Computed values

Calculations on a substitutional Mg impurity at the Al site (Mg_Al) (site 2 of 2) in trigonal GaAlN2 (No. 156) (1 in every 8 substituted) with r²SCAN (remark: doubtful: the moment doesn't fit the electron count, so bands are partly filled on this k-mesh) yield a net spin magnetic moment per cell of 0.687 Bohr magnetons and a largest atomic spin magnetic moment of 0.147 Bohr magnetons. With GGA-PBEsol, we obtain for a substitutional Te impurity at the Bi site (Te_Bi) in cubic Li3Bi (1 in every 8 substituted) (remark: doubtful: the moment doesn't fit the electron count, so bands are partly filled on this k-mesh) a net spin magnetic moment per cell of 0.778 Bohr magnetons and a largest atomic spin magnetic moment of 0.032 Bohr magnetons. With GGA-PBEsol, we obtain for a substitutional Bi impurity at the Ni site (Bi_Ni) in cubic perovskite KNiF3 (1 in every 6 substituted) (remark: doubtful: the moment doesn't fit the electron count, so bands are partly filled on this k-mesh) a net spin magnetic moment per cell of 1.436 Bohr magnetons and a largest atomic spin magnetic moment of 1.459 Bohr magnetons. Calculations on a substitutional Pb impurity at the Al site (Pb_Al) (site 4 of 4) in rhombohedral Al4Ga3P5As2 (No. 160) (dopant: Pb, 8.33%) with PBE+D3(BJ) (remark: doubtful) yield a net spin magnetic moment per cell of 0.196 Bohr magnetons and a largest atomic spin magnetic moment of 0.042 Bohr magnetons. Calculations on a substitutional Sb impurity at the Se site (Sb_Se) in cubic KNaSe (No. 216) (1 in every 8 substituted) with GGA-PBE yield a net spin magnetic moment per cell of 1 Bohr magnetons and a largest atomic spin magnetic moment of 0.909 Bohr magnetons. Calculations on a neutral B-on-As antisite defect (B_As) in hexagonal Ba3BAsO3 (No. 194) (32 atoms per supercell) with GGA-PBE yield a net spin magnetic moment per cell of 2 Bohr magnetons. With r²SCAN, we obtain for I substituting for S in sulvanite-type Cu3TaS4 (P-43m) (1 in 16) a net spin magnetic moment per cell of 1 Bohr magnetons and a largest atomic spin magnetic moment of 0.427 Bohr magnetons. With LDA, we obtain for a substitutional N impurity at the O site (N_O) (next to 2 Ge and 1 Si) in orthorhombic GeSiO4 (No. 65) (1 in every 16 substituted) a net spin magnetic moment per cell of 1 Bohr magnetons and a largest atomic spin magnetic moment of 0.721 Bohr magnetons. With GGA-PBE, we obtain for a substitutional As impurity at the Se site (As_Se) in tetragonal Y2CdSe4 (No. 141) (1 in every 16 substituted) (remark: doubtful) a net spin magnetic moment per cell of 0.187 Bohr magnetons and a largest atomic spin magnetic moment of 0.053 Bohr magnetons. Calculations on a substitutional Ge impurity at the B site (Ge_B) in a sheet of BSb (1 in every 16 substituted) with GGA-PBE yield a net spin magnetic moment per cell of 1 Bohr magnetons and a largest atomic spin magnetic moment of 0.097 Bohr magnetons. Calculations on a neutral In vacancy in CuInGeSe4 (I-4) (35-atom cell) with r²SCAN yield a net spin magnetic moment per cell of 2.999 Bohr magnetons and a largest atomic spin magnetic moment of 0.233 Bohr magnetons. With GGA-PBE, we obtain for a neutral vacant Ga site (Va_Ga) in GaAs (32 atoms per supercell) (remark: doubtful: the moment doesn't fit the electron count, so bands are partly filled on this k-mesh) a net spin magnetic moment per cell of 1.888 Bohr magnetons and a largest atomic spin magnetic moment of 0.129 Bohr magnetons.